Calculations on an O atom (bonded to 3 Al at 1.81 to 1.83 Å; 2.4 Å from the defect's centre; 3.9 Å into the amorphous Al2O3 from the interface) at an O vacancy (charge 0; 5.2 Å into the amorphous Al2O3 from the interface) in a stack of bilayer of a-ZrO₂ on top of a-Al₂O₃ with hybrid DFT (HSE06) (remark: one small model of the interface) yield an IAO partial charge on O in the ground state of -0.89 e.